Within PBEsol, neutral antisite selenium on the tellurium sublattice (Se_Te) (site 1 of 2) in Ge4 S1 Se1 Te2 (space group Pm) (-1.5% biaxial strain in the (010) plane of the ordered structure, 32-atom supercell, referenced to the pure elements) is found to have a formation energy of -0.44 eV.

Within PET-MAD-S 1.6 (machine-learned potential), a neutral nitrogen vacancy (V_N) in Hf1 N2 Zr1 (space group P-6m2) (36-atom supercell, referenced to the pure elements) is found to have a formation energy of 3.85 eV.

Neutral helium at an interstitial site (He_i) in Mo1 Nb2 Se8 W1 (space group Pmm2) (24-atom supercell, referenced to the pure elements) was studied in r²SCAN+D3(BJ), where its formation energy equals 0.59 eV.

Within PBEsol, a neutral hafnium vacancy (V_Hf) in Co1 Cu1 Hf2 (space group P4/mmm) (32-atom supercell, referenced to the pure elements) is found to have a formation energy of 2.15 eV.

A neutral Al vacancy (next to 1 As and 3 P) in Al2PAs (space group R3m) (28-atom cell, from the pure elements) was studied in PBE, where its formation energy equals 4.82 eV.

Within SevenNet-0 (machine-learned potential), a neutral N interstitial in BC2N (space group P2221) (under -0.8% of biaxial strain in the (010) plane, 64-atom cell, from the pure elements) is found to have a formation energy of 5.13 eV.

Within PBE, a neutral nitrogen vacancy (V_N) (next to 1 Al and 3 B) in Al1 B1 N2 (space group R3m) (28-atom supercell, referenced to the pure elements) is found to have a formation energy of 3.87 eV.

A neutral germanium self-interstitial (Ge_i) in Ge1 Si3 (space group R3m) (+1% biaxial strain in the (0001) plane (cubic {111}), 52-atom supercell, Si-rich conditions) was studied in r2SCAN (remark: doubtful: it includes the strain energy of another functional's geometry), where its formation energy equals 4.28 eV.

Within SevenNet-0 (machine-learned potential), a neutral O vacancy (10-fold site) in Hf3ZrO8 (space group I-42m) (24-atom cell, from the pure elements) is found to have a formation energy of 6.51 eV.

A neutral selenium vacancy (V_Se) (site 2 of 3) in Sb2 Se1 Te2 (space group P1) (30-atom supercell, referenced to the pure elements) was studied in PET-MAD-S 1.6+D3(BJ) (machine-learned potential), where its formation energy equals 1.66 eV.

A neutral platinum vacancy (V_Pt) (site 2 of 3) in Al1 Pt3 (space group P4/mbm) (32-atom cell, Pt-rich growth conditions) was studied in PBEsol, where its formation energy equals 1.98 eV.

A neutral N vacancy (site 2 of 4) in WMoN2 (space group P3m1) (32-atom cell, from the pure elements) was studied in r2SCAN (remark: doubtful: it includes the strain energy of another functional's geometry), where its formation energy equals 1.58 eV.

Neutral antisite silicon on the manganese sublattice (Si_Mn) in Ca1 Mn1 Si1 (space group P4/nmm) (24-atom supercell, referenced to the pure elements) was studied in PBEsol, where its formation energy equals 0.03 eV.

Within r2SCAN, a neutral selenium self-interstitial (Se_i) in Al1 Cu2 Ga1 Se4 (space group I-4) (40-atom supercell, referenced to the pure elements) is found to have a formation energy of 2.33 eV.

Neutral hydrogen at an interstitial site (H_i) in Ba1 O6 Sb2 (space group P-31m) (27-atom supercell, referenced to the pure elements) was studied in PBEsol+D3(BJ) (remark: doubtful: it includes the strain energy of another functional's geometry), where its formation energy equals 0.73 eV.

Within LDA, neutral antisite aluminum on the zinc sublattice (Al_Zn) in ZnAl2O4 spinel (space group Fd-3m) (28-atom supercell, referenced to the pure elements) is found to have a formation energy of -0.24 eV.